C8H5CuN7O2 (P-1) by r2SCAN+rVV10 shifted to the HSE06 gap => refractive index for 589 nm light polarised at an angle of 20° to the b-axis 1.64, n(589 nm) at 3° from the a axis 1.82, refractive index at 589 nm normal to the ab plane 2.01
Mn2Ni9Ge (P4/mmm) by DFT-r2SCAN => mean Bader charge on manganese atoms 0.69 e, mean Bader charge on nickel atoms -0.17 e, mean Bader charge on germanium atoms 0.18 e
Ca3Pd3Ga8 (Immm) by DFT-r2SCAN (remark: metallic, and in good metals electrons carry most of the heat) => ratio of bulk to shear moduli (K/G) 1.65, v_l 4.65 km/s, shear-wave speed c_s 2.69 km/s, mean acoustic wave velocity 2.99 km/s, Debye temp. 336 K, minimal lattice thermal conductivity (k_min) 0.80 W m⁻¹ K⁻¹
Chevrel-phase SrMo6Se8 by DFT-r2SCAN => real part ε_1 of the complex permittivity for 633 nm light 14, imaginary part of the relative permittivity at 633 nm 5.1
InSi23 (Pm-3n) by DFT-r2SCAN => mean In Bader volume 21.3 Å3, mean Si Bader volume 21.4 Å3
CaYZnAl (F-43m) by DFT-r2SCAN => imaginary part of the interband dielectric function at 0.5 eV 98, imaginary part of the interband dielectric function at 0.75 eV 42, imaginary part of the interband dielectric function at 1 eV 14, imaginary part of the interband dielectric function at 1.25 eV 8.1, imaginary part of the interband dielectric function at 1.5 eV 12, imaginary part of the interband dielectric function at 2 eV 20
SrCaAu4 (Immm) by DFT-r2SCAN => reflectance dip wavelength 400 nm, minimum reflectance of the dip 36 %
Ni8Te (I4/mmm) by DFT-r2SCAN (remark: metallic, and in good metals electrons carry most of the heat) => ratio of bulk to shear moduli (K/G) 2.44, v_l 5.51 km/s, shear-wave speed c_s 2.84 km/s, mean acoustic wave velocity 3.18 km/s, Debye temp. 419 K, minimal lattice thermal conductivity (k_min) 1.2 W m⁻¹ K⁻¹
KVO(PO4) (P212121) by r2SCAN+U => fully spin-polarised energy range at the top of the valence band 1.86 eV, opposite-spin CBM relative to the overall CBM 0.66 eV
ZrFeNiAl (F-43m) by DFT-r2SCAN => mean Zr Bader volume 13.1 Å3, mean Fe Bader volume 17.0 Å3, mean Ni Bader volume 17.1 Å3, mean Al Bader volume 9.7 Å3
FePt6Zn5 (Immm) by DFT-r2SCAN (remark: metallic, and in good metals electrons carry most of the heat) => ratio of bulk to shear moduli (K/G) 2.75, v_l 4.42 km/s, shear-wave speed c_s 2.19 km/s, mean acoustic wave velocity 2.46 km/s, Debye temp. 302 K, minimal lattice thermal conductivity (k_min) 0.84 W m⁻¹ K⁻¹
LaYAu2Si2 (P-3m1) by DFT-r2SCAN => plasma energy ħω_p 2.84 eV, r.m.s. Fermi speed 4.42 ×10⁵ m/s, ρλ 30.4 ×10⁻¹⁶ Ω m², minimum plasma energy ħω_p 1.69 eV, highest plasma frequency ω_p in any direction 3.27 eV, ρλ product along the best axis 24.4 ×10⁻¹⁶ Ω m²
delta-WC by DFT-r2SCAN => volume-normalised absorption cross-section of a small spherical particle in water over 400–700 nm 4.7 μm²/μm³, volume-normalised absorption cross-section of a small spherical particle in water over 700–1350 nm 2.3 μm²/μm³
La2RhGa3 (Cm) by DFT-r2SCAN => density of states at the Fermi level 0.63 per eV per atom
Y6BiO12 (R-3) by DFT-r2SCAN => C15 1.8 GPa
RbThTe2Br (P21/m) by r2SCAN+rVV10 => theoretical minimum direct band gap 2.10 eV, theoretical electronic band gap E_g with SOC included 1.80 eV
LaCe3O4Se3 (Amm2) by DFT-r2SCAN => spontaneous magnetization 0.050 T, spin polarization ratio at the Fermi level 58 %
MgPdGa (Pnma) by DFT-r2SCAN => reflectivity at 450 nm 45 %, reflectivity at 550 nm 63 %, reflectivity at 633 nm 69 %, reflectivity at 650 nm 69 %
RbK2NpS4 (P2/m) by r2SCAN+rVV10 shifted to the HSE06 gap => n(589 nm) at 52° from the a axis 2.27, refractive index at 589 nm at 31° to the c axis 2.88, refractive index for 589 nm light polarised parallel to the b-axis 4.70
CsRb4KSb2 (P-6m2) by r2SCAN + spin-orbit coupling => spin-splitting energy ΔE (VB) 110 meV, spin-orbit-induced spin splitting in the conduction band 0.00 meV
NbWNi14 (P4/mmm) by DFT-r2SCAN => E_coh with spin-orbit coupling 4.92 eV atom⁻¹
Hg3InAsSCl4 (P63mc) by r2SCAN+rVV10 => volume per atom 28 Å3/atom
MoIrPt (Imm2) by DFT-r2SCAN => unscreened Drude plasma energy 6.44 eV, unscreened plasma energy (minimum over polarisation directions) 4.23 eV, energy of the lowest plasmon mode 12.99 eV, solar-weighted absorptance of an optically thick sample 32 %, visible light transmission (VLT) through a 10 nm film 8 %, spectral width of the indefinite-permittivity range 0.00 eV
EuMgPd (Pnma) by DFT-r2SCAN => formation enthalpy -0.6 eV atom⁻¹